cubic K2GeF6: calculated and measured properties

Density: calculated: r²SCAN 3.267 g/cm³; HSE 3.04 g/cm³; PBE0 3.04 g/cm³ | experiment: 3.01 g/cm³ (cubic)
Lattice constant a: calculated: r²SCAN 8.135 Å; HSE 8.329 Å | experiment: 8.357 Å (cubic)